DFT results

## ZrTa<sub>2</sub>AlC<sub>2</sub> in P6<sub>3</sub>/mmc, Nb at the Zr position, site fraction 1/8
DFT (PBEsol) results
substitution energy: 0.61 eV

## Na<sub>2</sub>CuF<sub>4</sub> in P2<sub>1</sub>/c
DFT (LDA) results
largest spin moment on one atom: 0.657 μB

## clinopyroxene NaInGe<sub>2</sub>O<sub>6</sub>, S at the O position (2-fold site), site fraction 1/24
DFT (PBEsol) results
substitution energy: 2.80 eV

## trigonal Mo$_{2}$FeCsO$_{8}$ in P-3, neutral Cu interstitial, 36-atom cell
AM05 results
remark: not the ground state
net spin moment of the cell: 14 μB
largest spin moment on one atom: 3.861 μB